Calculated properties

Compound, Space group, Method, "Refractive index (589 nm, 28° from c)", Refractive index along the b axis at 589 nm, "n (λ = 589 nm, E at 49° to a)"
Mg4SiS6, Cc, r2SCAN shifted to the HSE06 gap, 2.14, 2.15, 2.15